DFT results

When Sc8Te [P-62m, No. 189] is calculated with r²SCAN, the PDOS(EF) of scandium 3d orbitals per eV per atom of Sc is 0.97, the PDOS(EF) of tellurium 5s orbitals per eV per atom of Te is 0.007 and the PDOS(EF) of tellurium 5p orbitals per eV per atom of Te is 0.060.

We ran r²SCAN on Mo2NbHf [P4/mmm, No. 123] and found that its formation energy per atom is -0.05 eV atom⁻¹.

When V3ZrO9 [Cc, No. 9] is calculated with r2SCAN+U shifted to the HSE06 gap, the refractive index at 589 nm in a direction 5° from the a axis is 2.26, the refractive index nb at 589 nm is 2.63 and the refractive index at 589 nm nearly normal to the ab plane is 2.79.

When AlMgLiH6 [P321, No. 150] is calculated with r2SCAN+SOC, the hole-band spin splitting is 0.00 meV and the conduction-band spin splitting is 0.00 meV.